TiCoNi2 (P4/mmm), (100) surface by DFT-r2SCAN -> surface energy γ 2.6 J m⁻²